## amorphous SiO2 with 4.1 OH per nm², inhibitor layer of CF3COOH (bound by CF3COOH + OH* → C2O2F3* + H2O), 1.45 nm² cell
rev-vdW-DF2//r²SCAN+rVV10 results
remark: r2SCAN+rVV10 missed its lab check on layers' densities and losses; one patch of a glass that a learned potential made; the slab has a lower form
differential adsorption reaction energy per molecule, 0 → 0.7 molecules/nm² (negative = exothermic): -0.05 eV
differential adsorption reaction energy per molecule, 0.7 → 1.4 molecules/nm² (negative = exothermic): 0.30 eV
differential adsorption reaction energy per molecule, 1.4 → 2.1 molecules/nm² (negative = exothermic): 0.20 eV
differential adsorption reaction energy per molecule, 2.1 → 2.8 molecules/nm² (negative = exothermic): 0.12 eV
differential adsorption reaction energy per molecule, 2.8 → 3.4 molecules/nm² (negative = exothermic): 0.35 eV
differential adsorption reaction energy per molecule, 3.4 → 4.1 molecules/nm² (negative = exothermic): 0.90 eV

## alpha-Al2O3, Si_{Al}-Ge_{Al} pair, q = 0
DFT (r2SCAN) results
3-atom average of the O net atomic charge (Bader) at 1.5 Å from the defect center: -1.63 e
3-atom average of the O net atomic charge (Bader) at 2.8 Å from the defect center: -1.60 e
2-atom average of the Al net atomic charge (Bader) at 2.8 Å from the defect center: 2.52 e
3-atom average of the O net atomic charge (Bader) at 2.9 Å from the defect center: -1.67 e
3-atom average of the Al net atomic charge (Bader) at 3.0 Å from the defect center: 2.52 e
2-atom average of the O net atomic charge (Bader) at 4.6 Å from the defect center: -1.67 e

## gas-phase reaction SeMe(CF3) → SeMe + CF3
r²SCAN-D4//PBE0-D3(BJ) results
ΔH_diss(298 K) of the bond: 254.7 kJ mol⁻¹

## vapor-phase conversion of WCl6 to W(CH3CH(CH3)O)Cl5 by protonolysis with CH3CH(CH3)OH (byproduct HCl)
transition-state theory with Eckart tunneling on ωB97M-V//ωB97X-D3(BJ) (ωB97X-V for some structures) results
remark: this method missed its lab check on rates
log10 of the fraction of collisions leading to reaction at 100 °C (high-pressure limit): -13.3
log10 of the fraction of collisions leading to reaction at 200 °C (high-pressure limit): -11.7
log10 of the fraction of collisions leading to reaction at 300 °C (high-pressure limit): -10.6
log10 of the fraction of collisions leading to reaction at 400 °C (high-pressure limit): -9.8

## the gas-phase reaction SnCl4(OH2) → SnCl4 + H2O
a collision-limit estimate on ωB97M(2)//PBE0-D3(BJ) results
remark: not checked against measurements; at the collision or kT/h limit
log10 k∞ (s⁻¹), upper bound, 200 °C: 13.0

## elementary step SiI3CH2CHCH2* → SiI2CH2CHCH2* + I* on the Ni-terminated (100) surface of δ-Ni2Si (axes b < a < c)
rev-vdW-DF2 results
remark: this method missed its lab check
activation energy (Ea) relative to the adsorbed reactant state: 0.40 eV
apparent activation energy relative to the gas-phase reactant: -2.05 eV

## tetragonal perovskite BaTiO3, B_{O}, site 1b, first coordination shell 2 × Ti, average site–Ti distance 2.05 Å
DFT (r2SCAN) results
remark: the perfect host is probably unstable at 0 K; this charge state isn't settled
Bader charge of the B atom in charge state +5: 2.37 e
Bader charge of the B atom in charge state -2: -1.15 e
Bader charge of the B atom in charge state -3: -1.27 e

## Br/Cu(100) with 1.0 Br atoms nm⁻² adsorbed on the originally clean surface, cell area 1.01 nm²
r²SCAN+rVV10 results
back bonds broken per computational cell: 0.0

## H-capped Si(111) (every first-layer Si bearing a single H), ordered monolayer of the alkyne C20H38 (Si-H* + R-C≡CH → Si-CH=CHR*, R = octadecyl), coverage 3.91 molecules nm⁻², 2 per surface cell
rev-vdW-DF2 results
remark: not checked against measurements
per-molecule reaction energy ΔEr (from the uncoated surface and gaseous reactant, ΔEr < 0 favorable): -3.51 eV
areal reaction energy ΔE/A (uncoated surface and gas as reference, ΔE < 0 favorable): -13.7 eV/nm²

## monoclinic HfO2, space group P21/c, with Y on 6.25% and Ta on 6.25% of cation sites, stress-free, Hf28Y2Ta2O64 SQS supercell, one configuration
r²SCAN+rVV10 results
remark: not checked against measurements
theoretical bandgap (counting any defect levels): 4.12 eV

## H-decorated O vacancy near the interface of amorphous SiO2 on amorphous InGaZnO4, 5.6 angstroms inside the SiO2 (amorphous) from interface 1
HISS results
remark: one site in one model; the passivant doesn't stay bonded at the defect; its depth differs with its charge; not checked against measurements
energy released on binding a free H atom, with the defect in charge state +2 both before and after: 1.90 eV

## Pd5CdAs (P4/mmm, No. 123), r2SCAN-optimized geometry
DFT (r2SCAN) results
ρλ along the a axis at constant λ: 16.7 ×10⁻¹⁶ Ω m²
ρλ along the c axis at constant λ: 12.7 ×10⁻¹⁶ Ω m²
ρ0λ from the directionally averaged conductivity in the constant-mean-free-path approximation: 15.1 ×10⁻¹⁶ Ω m²

## free pair of neutral carbon and niobium atoms, lowest-lying state found, taken as positive with the positive pole at Nb
scalar-relativistic r²SCAN results
dipole moment μ at an interatomic distance of 0.9 Å: 2.78 D
dipole moment μ at an interatomic distance of 1 Å: 1.96 D
dipole moment μ at an interatomic distance of 1.1 Å: 3.01 D
dipole moment μ at an interatomic distance of 1.2 Å: 3.78 D
dipole moment μ at an interatomic distance of 1.3 Å: 4.46 D
dipole moment μ at an interatomic distance of 1.4 Å: 5.02 D

## the reaction HCO* → CO* + H* on Si/Ti-terminated C54-TiSi2(131) (axes a < b < c)
RPBE//rev-vdW-DF2 results
activation energy (Ea) relative to the adsorbed reactant state: 0.65 eV

## addition channel of the gas-phase MoO2Cl2 + HCHO reaction leading to Mo(HCOO)(OH)Cl2
ωB97X-D3(BJ) results
entropy of reaction at 298 K and 1 bar: -140.2 J/(mol K)
ΣZPE(products) − ΣZPE(reactants): 10.9 kJ mol⁻¹

## reaction CpH* → (Cp)* + H* on Sc/Si-terminated ScSi(010) (axes c < a < b)
harmonic transition-state theory on optB88-vdW//rev-vdW-DF2 results
remark: the same calculation in rev-vdW-DF2 missed its lab check on barriers
lg(k_fwd/s⁻¹) at 200 °C: 10.8
lg(k_fwd/s⁻¹) at 300 °C: 11.2
lg(k_fwd/s⁻¹) at 400 °C: 11.5
log10 of the reverse rate constant in s⁻¹ at 300 °C, per site at unit coverages: 1.6
log₁₀ of the surface reaction probability per collision from the gas phase at 300 °C: 0.0